Calculated properties

Formula & Space group & Case & Theory & Result \\
\hline
ScOsZn & Cmcm & - & r2SCAN & shear modulus 60 GPa; Young's modulus 161 GPa \\
RbKLaSbO5 & P4/nmm & - & r2SCAN & net magnetic moment 0.00 μB/atom \\
PdSe2Br6 & P-1 & start: r²SCAN & G₀W₀@r2SCAN & least direct gap by G0W0 from r2SCAN 2.50 eV; excess of the least direct gap over the band gap by G0W0 from r2SCAN 0.06 eV \\
Y$_{2}$ScP$_{3}$ & P$\bar{3}$m1 & - & PBE & computed band gap 0.00 eV \\